DFT results

r2SCAN+rVV10 run on Sb1 Sc1 Te3 (space group Pnma, orthorhombic), neutral missing Te atom (V_{Te}), in the tellurium-rich limit finished: defect formation energy = 1.73 eV
DFT (r2SCAN) run on ThNbGe (space group I4/mmm) finished: magnetic moment per atom = 0.00 μB per atom